r²SCAN predicts that an O atom (bonded to 2 In and 2 Ga; 2.77 Å from the defect) at an O vacancy holding one H (charge -1; as H on metal; the missing O was bonded to 2 Ga and 1 Zn; nearest metals Ga at 2.0 Å, Ga at 2.2 Å, In at 2.6 Å, Zn at 2.6 Å and Ga at 3.3 Å) in low-density non-crystalline InGaZnO4 (mass density 5.24 g/cm³) (remark: such values missed their lab check; a learned potential made the glass; it may ionize in a larger cell; metals trap two of the electrons, and in HSE06 such forms are almost never as stable as charge +1) has a ¹⁷O QCC (C_Q) of 2.37 MHz and a quadrupolar asymmetry of 0.48.